1. Sc₂TiB₆(10-10) surface in P6/mmm, 9.3 Å slab: MACE-MPA-0 (machine-learned potential) surface energy 2.70 J/m²
2. L21 ThAu₂In(1 1 0) surface, 10.0 Å slab: HSE06 hybrid DFT calculated band gap 0.00 eV
3. FeCo₃Ga₂ in P4/mmm, Zn on the Fe site (Zn_Fe), on 1 of 4 sublattice sites: PBEsol+DMFT largest lasting moment of a d shell in the paramagnet 2.554 μB, largest instantaneous moment of a d shell 2.769 μB
4. AuAg2In in I-4m2, (100) surface, 4.2 Å film: r2SCAN meta-GGA surface energy 0.82 J/m²
5. InAlSe2 in C2/c: HSE06 hybrid DFT lattice constant a 10.40 Å, lattice constant b 8.620 Å, lattice constant c 6.160 Å, density 4.450 g/cm³, mean distance to the nearest neighbour 2.569 Å, β of the conventional cell 125.9 °
6. B20 PdGa(0 0 1) surface, 14.6 Å slab: DFT (PBEsol) surface energy 1.30 J/m²
7. Mn₃Al₉Ga in Cc, distant dopant pair: HISS (remark: doubtful: it includes the strain energy of another functional's geometry) interaction energy of the pair (negative for attraction) 0.007 eV
8. Fe₂Pt₄Ni₃(1 0 0) surface in C2/m, 7.8 Å slab: DFT (PBEsol) work function 4.66 eV
9. Cu₂SnTe₃ in Imm2, Pb on the Cu site (Pb_Cu), on 1 of 10 sublattice sites: r2SCAN meta-GGA (remark: doubtful: a label or description may not fit the structure that was computed) mean distance from the doped site to its 4 nearest neighbours 3.092 Å
10. ScPd₂In₇(1 0 0) surface in I4/mmm, 4.5 Å slab: r2SCAN meta-GGA surface energy 0.89 J/m²
11. In₃Si₃PTe₈ in P1, dopant pair: middle: r2SCAN+D3(BJ) (remark: doubtful: the moment doesn't fit the electron count, so bands are partly filled on this k-mesh) net spin moment of the cell 0.730 μB, largest spin moment on one atom 0.059 μB
12. calcium orthostannate in Pbam, P on the O site (P_O) (4-fold site), on 1 of 16 sublattice sites: MACE-MPA-0 (machine-learned potential) substitution energy 5.71 eV
13. Sc₆Rh₅Ge in Immm, neutral Rh vacancy defect (Vac_Rh) (site 3 of 3), 24-atom host supercell: r2SCAN meta-GGA density of states within about 0.4 eV of the Fermi level 0.510 states/eV per atom
14. Zr₂Fe₃Ge in P6₃/mmc, neutral Zr vacancy defect (Vac_Zr), 36-atom simulation cell, with respect to the elemental phases: MACE-MPA-0 (machine-learned potential) formation energy 2.57 eV
15. Pt₃TiTeSe₇ in Cm, isolated sheet, 1 monolayer: r2SCAN+D3(BJ) mean distance to the nearest neighbour 2.496 Å, height between the outermost atoms 3.168 Å, lattice constant a 7.319 Å, lattice constant b 12.58 Å
16. HfCoSn in P-62c, neutral Sn antisite on the Co site (Sn_Co) (9-fold site), 36-atom host supercell: DFT (PBEsol) density of states within about 0.4 eV of the Fermi level 0.517 states/eV per atom